Calculated properties

We ran SevenNet-0+D3(BJ) (machine-learned potential) on trigonal HfLuSbO₆ [P312, no. 149] and found that its lowest ω_opt(Γ) (< 0 if imaginary) is 87.80 cm-1.
When trigonal Zn₃Cd₃S₂Te₄ [P3m1, no. 156] (+2.25% [11̄00]/[0001] shear strain) is calculated with GGA-PBEsol (remark: without LO-TO splitting), the highest-frequency Γ mode without LO–TO splitting is 307 cm-1.
We ran HSE06 on rhombohedral Mg₃Ba₃AsP₂H₃ [R3, no. 146] and found that its atomic volume is 21.6 Å^3/atom.
When MgZn4Se3Te2 [R3m] is calculated with r²SCAN, the reciprocal of the direction-averaged inverse hole effective mass is 0.358 m₀.
When HfZrCo2Zn [Imm2] is calculated with MACE-MPA-0 (machine-learned potential), the atomic volume is 15.7 Å^3/atom.
When BaCu2HfS4 [I222] (+1.2% uniaxial strain along [100]) is calculated with GGA-PBEsol, the lowest ω_opt(Γ) (< 0 if imaginary) is -27.24 cm-1, the mean high-frequency relative permittivity is 7.200 and the mean long-wavelength refractive index is 2.683.
When orthorhombic Mo₃V [Immm, no. 71] is calculated with PET-MAD-S 1.6 (machine-learned potential), the lowest ω_opt(Γ) (< 0 if imaginary) is 166.3 cm-1.
When monoclinic AgCu₂Ni₉ [C2/m, no. 12] is calculated with HSE06 (remark: doubtful), the E_form is -0.04 eV atom⁻¹.